First-principles data

Q: What does HSE06 give for the (101̄0) facet of Sc₂Co₃Si [P6₃/mmc, hexagonal] (d_slab = 8.6 Å)?
A: The net moment is 0.58 μB per atom.

Task: estimate the r2SCAN result for the (010) facet of Ta₂Co₃Cu₃ [Cm, monoclinic] (d_slab = 7.2 Å).
Answer: net moment 0.31 μB per atom